Simulation summary

| formula | system | theory | remark | barrier height from the adsorbed reactant to the transition state [eV] |
|---|---|---|---|---|
| bond-breaking step HCOOH* → COOH* + H* on chlorine-precovered molybdenum (110), 5.3 Cl nm⁻² | lateral cell area: 1.12 nm² | RPBE//rev-vdW-DF2 | the layer rearranges into a higher form than its reference, and a lower one may exist; the barrier may be too high, as the path starts above the reactants' lowest state | 0.19 |
| CH3C(CH2)(O)C(CH)CH2* → CH3C(CH)(O)C(CH)CH2* + H* on Ru(10-11) | - | RPBE//rev-vdW-DF2 | - | 0.68 |
| CH3NC(CH3)O* → CH3C(O)NCH2* + H* on Rh(111) | - | optB88-vdW//rev-vdW-DF2 | the same calculation in rev-vdW-DF2 missed its lab check | 0.77 |